gaseous SnCl3(NHtBu) (name: (tert-butylamido)trichlorotin) was studied in B2GP-PLYP-D3(BJ)//ωB97X-D3(BJ) (remark: not checked against measurements; the ion is at best metastable), where its adiabatic ionization energy equals 8.64 eV.